DFT results

trigonal HPSr2 (P3m1) | vdW-DF-cx (remark: without LO-TO splitting) | highest-frequency Γ mode without LO–TO splitting 806 cm⁻¹
Mn2NiZn (P4/mmm) | PBE | a-axis lattice constant 2.929 Å | length of lattice vector c 6.136 Å | density ρ 7.381 g cm⁻³ | avg. NN distance rNN 2.552 Å | shortest Zn–neighbor distance in the first coordination shell 2.629 Å | distance from Zn to its farthest first-shell neighbor 3.068 Å
orthorhombic KNi2O4Rb3 (Amm2), -2.4% (001) biaxial strain | WC | largest local spin magnetic moment μ_spin 1.187 μB
trigonal Ba2S6TiV (P-3m1) | optB88-vdW (remark: doubtful) | density of states N(E) averaged over approximately EF ± 0.2 eV 0.289 states/eV per atom